Formula & Space group & System & Method & Surface energy [J/m²] \\
\hline
(110)-oriented tetragonal AgZnZr$_{4}$ surface & No. 123 & thickness t = 9.2 Å & DFT (r2SCAN) & 1.78 \\
(010)-oriented orthorhombic Ge$_{3}$Pt$_{2}$W surface & No. 26 & thickness t = 9.3 Å & DFT-PBEsol & 2.39 \\